Q: What does r2SCAN meta-GGA give for Zr31Cu27Mo26N16 glass (at.%) (remark: a learned potential made the glass; this method failed its lab check)?
A: The κ_tot at 100 K is 1.80 W/m-K, the κ_tot at 150 K is 2.53 W/m-K, the κ_tot at 200 K is 3.22 W/m-K, the κ_tot at 250 K is 3.89 W/m-K, the κ_tot at 400 K is 5.85 W/m-K and the κ_tot at 500 K is 7.17 W/m-K.

Task: estimate the r2SCAN meta-GGA result for Ti49Ta20B31 glass (at.%) (remark: a learned potential made the glass; this method failed its lab check).
Answer: κ_tot at 100 K 1.60 W/m-K, κ_tot at 150 K 2.29 W/m-K, κ_tot at 200 K 2.95 W/m-K, κ_tot at 250 K 3.59 W/m-K, κ_tot at 400 K 5.52 W/m-K and κ_tot at 500 K 6.81 W/m-K

Task: estimate the r2SCAN meta-GGA result for amorphous W51Y20Al17Ta12 (remark: a learned potential made the glass; some cells are partly ordered; this method failed its lab check).
Answer: κ_tot at 100 K 1.66 W/m-K, κ_tot at 150 K 2.34 W/m-K, κ_tot at 200 K 3.01 W/m-K, κ_tot at 250 K 3.67 W/m-K, κ_tot at 400 K 5.70 W/m-K and κ_tot at 500 K 7.08 W/m-K

Task: estimate the r2SCAN meta-GGA result for Zr63Al22Cu15 glass (at.%) (remark: a learned potential made the glass; this method failed its lab check).
Answer: κ_tot at 100 K 1.83 W/m-K, κ_tot at 150 K 2.59 W/m-K, κ_tot at 200 K 3.32 W/m-K, κ_tot at 250 K 4.03 W/m-K, κ_tot at 400 K 6.14 W/m-K and κ_tot at 500 K 7.58 W/m-K

Task: estimate the r2SCAN meta-GGA result for W56Si5N39 glass (at.%) (remark: a learned potential made the glass; this method failed its lab check).
Answer: κ_tot at 600 K 5.91 W/m-K

Task: estimate the r2SCAN meta-GGA result for Ti42Zr22N36 glass (at.%) (remark: a learned potential made the glass; this method failed its lab check).
Answer: κ_tot at 600 K 6.69 W/m-K

Task: estimate the r2SCAN meta-GGA result for Mo72B28 glass (at.%) (remark: a learned potential made the glass; this method failed its lab check).
Answer: κ_tot at 100 K 2.26 W/m-K, κ_tot at 150 K 3.23 W/m-K, κ_tot at 200 K 4.16 W/m-K, κ_tot at 250 K 5.08 W/m-K, κ_tot at 400 K 7.84 W/m-K and κ_tot at 500 K 9.70 W/m-K

Task: estimate the r2SCAN meta-GGA result for Ta69Ti21Zr10 glass (at.%) (remark: a learned potential made the glass; some cells are partly ordered; this method failed its lab check).
Answer: κ_tot at 100 K 2.07 W/m-K, κ_tot at 150 K 2.95 W/m-K, κ_tot at 200 K 3.82 W/m-K, κ_tot at 250 K 4.69 W/m-K, κ_tot at 400 K 7.31 W/m-K and κ_tot at 500 K 9.08 W/m-K

Q: What does r2SCAN meta-GGA give for Zr76Cu24 glass (at.%) (remark: a learned potential made the glass; this method failed its lab check)?
A: The κ_tot at 600 K is 10.3 W/m-K.

Task: estimate the r2SCAN meta-GGA result for amorphous Zr65Au13Ni12Si10 (remark: a learned potential made the glass; this method failed its lab check).
Answer: κ_tot at 100 K 1.73 W/m-K, κ_tot at 150 K 2.45 W/m-K, κ_tot at 200 K 3.14 W/m-K, κ_tot at 250 K 3.83 W/m-K, κ_tot at 400 K 5.94 W/m-K and κ_tot at 500 K 7.37 W/m-K

Q: What does r2SCAN meta-GGA give for Zr39Cu33Ti28 glass (at.%) (remark: a learned potential made the glass; some cells are partly ordered; this method failed its lab check)?
A: The κ_tot at 100 K is 1.97 W/m-K, the κ_tot at 150 K is 2.76 W/m-K, the κ_tot at 200 K is 3.52 W/m-K, the κ_tot at 250 K is 4.27 W/m-K, the κ_tot at 400 K is 6.52 W/m-K and the κ_tot at 500 K is 8.04 W/m-K.

Q: What does r2SCAN meta-GGA give for W65Al6Si29 glass (at.%) (remark: a learned potential made the glass; some cells are partly ordered; this method failed its lab check)?
A: The κ_tot at 100 K is 1.71 W/m-K, the κ_tot at 150 K is 2.41 W/m-K, the κ_tot at 200 K is 3.08 W/m-K, the κ_tot at 250 K is 3.76 W/m-K, the κ_tot at 400 K is 5.81 W/m-K and the κ_tot at 500 K is 7.22 W/m-K.